With DFT (LDA), we obtain for a neutral In-on-Zn antisite defect (In(Zn)) (site 3 of 3) in InZn12 [C2/m, monoclinic] (26 atoms per supercell) a density of states within about 0.4 eV of the Fermi energy of 0.295 states/eV per atom. With DFT-PBEsol, we obtain for Pu4S3OF4 [I-42m, tetragonal] an enthalpy of formation of -2.64 eV per atom. Calculations on Pd4CuAuPt2 [I4/mmm, tetragonal] with DFT-PBEsol yield a density of states within about 0.4 eV of the Fermi energy of 1.084 states/eV per atom. With DFT-HSE06, we obtain for Ti substituting for Ag in AgAlS2 [P3m1] (1 in 9) a length of lattice vector a of 3.512 angstrom, a unit cell dimension c of 6.896 angstrom, a mean dopant-site bond length (CN = 4) of 2.634 angstrom and a lattice volume change on a per-atom basis of 0.150 %. Calculations on the (10-10) AlZnNi4Zr2 surface [P-3m1, trigonal] (t_film = 10.5 Å) with HISS yield a theoretical electronic band gap of 0.00 eV. With r2SCAN+D3(BJ), we obtain for the (100) Ag2CaGeS4 surface [I222, orthorhombic] (t_film = 16.9 Å) an electron affinity of 4.38 eV. With DFT-PBEsol, we obtain for the (100) Hg2Cd2MgTe5 surface [Imm2, orthorhombic] (t_film = 9.2 Å) an E_surf of 0.24 J/m^2. With DFT (LDA), we obtain for PtRb2Te2 [Immm, orthorhombic] (remark: doubtful: it includes the strain energy of another functional's geometry) an enthalpy of formation of -0.76 eV per atom. Calculations on Sn3CuAu2 [Cmcm, orthorhombic] with DFT-r2SCAN yield a mean atomic volume of 21.6 Å³ per atom. With DFT-r2SCAN, we obtain for the (11-20) Ga2Cu3NiHf2 surface [P3m1, trigonal] (t_film = 4.1 Å) a mean nearest-neighbor separation of 2.536 angstrom, a slab thickness d between the centres of the outermost atoms of 2.657 angstrom and a minimum interatomic distance of 2.467 angstrom. Calculations on K2HgTe2 [C2/m] with DFT-PBEsol yield a minimum interatomic distance of 2.608 angstrom. Calculations on the (100) surface of Tl2HSBr [P21/m] (18.0 Å film) with DFT (LDA) yield an electron affinity of 3.34 eV. With DFT-r2SCAN, we obtain for WTaPt2 [C2/m] a length of lattice vector a of 5.531 angstrom, a length of lattice vector b of 8.223 angstrom, a unit cell dimension c of 2.769 angstrom, a crystallographic density Dx of 19.91 g/cm³, a mean nearest-neighbor separation of 2.766 angstrom and an average distance from Ta to its 12 nearest neighbors of 2.814 angstrom. With DFT-HSE06, we obtain for the (010) SnHgAg2S3Te surface [Cm, monoclinic] (t_film = 16.3 Å) a mean nearest-neighbor separation of 2.488 angstrom, a slab thickness d between the centres of the outermost atoms of 16.48 angstrom and a minimum interatomic distance of 2.340 angstrom. Calculations on IrCs4O4 [C2/m, monoclinic] with SevenNet-0 (machine-learned potential) yield a mean atomic volume of 26.5 Å³ per atom. With DFT-r2SCAN, we obtain for Hg8Se3STe4 [C2] an enthalpy of formation of -0.20 eV per atom. Calculations on Zn3Cu2AuHf3 [P-62m, hexagonal] with DFT-HSE06 yield a density of states within about 0.2 eV of the Fermi energy of 0.434 states/eV per atom. With HISS, we obtain for the (010) surface of MnFe2Ga [Immm] (8.0 Å film) (remark: doubtful) a work function of 4.37 eV. Calculations on the (110) Ag2V3 surface [I4/mmm, tetragonal] (t_film = 6.4 Å) with DFT-PBEsol yield an E_surf of 1.94 J/m^2. With rev-vdW-DF2, we obtain for a (110)-oriented film of SnPd (thickness of about 10 Å, with substitution of the outermost Sn by Ge) a work function of 4.36 eV. Calculations on a neutral Cu vacancy defect (Vac(Cu)) in Al4CuNi2Co [P4mm, tetragonal] (supercell size: 32 atoms, reference: pure elements) with DFT (LDA) (remark: doubtful: it includes the strain energy of another functional's geometry) yield a ΔEf of 0.65 eV. With DFT-PBEsol, we obtain for Tl2O6BrCl [R3m, rhombohedral] a mean electronic dielectric constant ε∞ of 3.661, a mean long-wavelength refractive index of 1.913 and an optical anisotropy Δn (ne − no) of -0.184. With r2SCAN+D3(BJ)-ATM, we obtain for the (010) ZnMgS2 surface [Pnma, orthorhombic] (t_film = 7.3 Å) (remark: doubtful: the cells may differ in a second way, such as a distortion that only some of them made, so their differences needn't come from the stated change) an IP of 6.45 eV. With PBEsol+D3(BJ)-ATM, we obtain for the (110) UBaTe4 surface [C2/m, monoclinic] (t_film = 11.1 Å) a work function of 4.41 eV. Calculations on substitutional Ti on the vanadium site (Ti(V)) in Ni2VSi3 [P-4m2, tetragonal] (1/4 substitution) with DFT-r2SCAN yield a density of states within about 0.4 eV of the Fermi energy of 0.523 states/eV per atom. Calculations on substitutional Zn on the Pd site (Zn(Pd)) (12-fold site) in SnPd7P2 [Fmmm, orthorhombic] (1/21 substitution) with DFT-r2SCAN yield a density of states within about 0.4 eV of the Fermi energy of 0.455 states/eV per atom. Calculations on a neutral Ge vacancy defect (Vac(Ge)) in filled skutterudite Pt4ThGe12 (supercell size: 34 atoms, reference: pure elements) with DFT-PBEsol yield a ΔEf of 2.04 eV. Calculations on Zr3Ti5PN7 [P1] (close pair) with OFR2 yield a density of states within about 0.4 eV of the Fermi energy of 0.446 states/eV per atom. Calculations on a freestanding sheet of CaGe2As2 [R-3m, rhombohedral] (1-layer) with DFT (LDA) yield an IP of 4.64 eV. With DFT-r2SCAN, we obtain for YZnGa3 [I4mm] a density of states within about 0.2 eV of the Fermi energy of 0.204 states/eV per atom. Calculations on substitutional Mo on the Co site (Mo(Co)) in D019 Co3W [P63/mmc, hexagonal] (1/18 substitution) with HISS (remark: doubtful: the cells may be in different spin or electronic states, so their differences needn't come from the stated change) yield a density of states within about 0.4 eV of the Fermi energy of 0.413 states/eV per atom and a spin polarization around the Fermi energy of 12.15 %. Calculations on Sc3Ru2Al [P4/mmm] with DFT-r2SCAN yield a density of states within about 0.4 eV of the Fermi energy of 0.468 states/eV per atom.